Calculated properties

## MgHf3Pd12 intermetallic (P4/mmm), substitutional Au on the Pd site (site 1 of 5), 1 in 24
r²SCAN results
energy of substitution: -0.41 eV

## AgCuHgGeSe4 (I-4), substitutional Ga on the Hg site, 1 in 4
r²SCAN results
energy of substitution: -0.25 eV

## Pb5SSe2Te2 (Fmm2), Br substituting for Te (site 1 of 2), 1 in 6
GGA-PBEsol results
remark: doubtful
energy of substitution: -0.52 eV

## L10 VIr (P4/mmm), substitutional As on the vanadium site, 1 in 16
SG4 results
remark: doubtful: it includes the strain energy of another functional's geometry
energy of substitution: 0.80 eV

## ordered W1.5Mo0.5CuAl5 (P4/mmm), substitutional Ge on the Al site (next to 6 Al, 2 Cu, 1 Mo and 3 W), 1 in 20
r²SCAN results
energy of substitution: 0.80 eV

## zirconium tin germanide Zr5SnGe2 (Fmmm), substitutional Al on the Sn site, 1 in 4
GGA-PBEsol results
energy of substitution: 0.99 eV

## ordered InP0.5As0.5 (P4/mmm), substitutional Sb on the As site, 1 in 8
GGA-PBEsol results
energy of substitution: 0.44 eV

## InAl2P3 (Cc), As substituting for P (site 3 of 3), 1 in 24
GGA-PBEsol results
energy of substitution: 0.23 eV